Calculated properties

Crystal	System	Theory	Remark	Result
OH-terminated amorphous InGaZnO4 (6.9 OH nm⁻²)	band of the bend of OH bonded to two Zn (the lower in wavenumber of 2 such; one mode per cell) at the reacting site before the step O-H* + O-ZnEt* → (O)2Zn* + C2H6 (earlier: ZnEt2 binds at O-H and loses Et as C2H6), 1.2 nm² per periodic cell	GGA-PBEsol	not checked against measurements; one small patch, and a learned potential made the glass; less sure, as it couples to atoms that were held	infrared intensity (per cell, field normal to the surface) 0.4 km/mol
(101) surface of α-cristobalite SiO2 with 4.9 Q³ silanols/nm²	band of the O-H stretch of weakly hydrogen-bonded OH bonded to Si (the lower in wavenumber of 2 such; one mode per cell) at the reacting site after the step O-SiMe3* + ZnEt2 → O-ZnEt* + SiMe3Et (earlier: SiMe3(NMe2) binds at O-H and loses NMe2 as HNMe2), 1.6 nm² per periodic cell	rev-vdW-DF2	not checked against measurements; the product may have lower forms	infrared intensity (per cell, field normal to the surface) 0.0 km/mol
hydroxylated m-HfO2(-111) with 2.3 terminal and 2.3 bridging OH groups per nm²	band of the skeletal bend at C bonded to two C and N (mixed with the skeletal bend at CH bonded to two C; the 2nd highest in wavenumber of 3 such; one mode per cell) at the reacting site after the step OH* + aniline → NHPh* + H2O, 1.3 nm² per periodic cell	GGA-PBEsol	not checked against measurements; the product may have lower forms	infrared intensity (per cell, field normal to the surface) 14 km/mol
(0001)-oriented β-Si3N4 with 6.0 NH2 and 6.0 NH surface species per nm²	band of the Si-N stretch of NH2 bonded to Si (one mode per cell) at the reacting site after the step N-H* + N-HfCl3* → (N)2HfCl2* + HCl (earlier: HfCl4 binds at N-H and loses Cl as HCl), 1.5 nm² per periodic cell	GGA-PBEsol	not checked against measurements; another conformer than in r2SCAN+rVV10; the product may have lower forms; rough, from few k-points	infrared intensity (per cell, summed over both in-plane directions) 66 km/mol
H-terminated Si(100)-(2×1) (one H per dimer atom)	band of the rock of CH3 bonded to C (mixed with the rock of CH2 bonded to two C; twist of CH2 bonded to two C; one mode per cell) at the reacting site after the step Si-H* + Ru(EtCp)(dmpd) → Si-Ru(EtCp)* + Hdmpd (dmpd = 2,4-dimethylpentadienyl), 1.2 nm² per periodic cell	GGA-PBEsol	not checked against measurements; the product may have lower forms; rough, from few k-points	infrared intensity (per cell, summed over both in-plane directions) 5.0 km/mol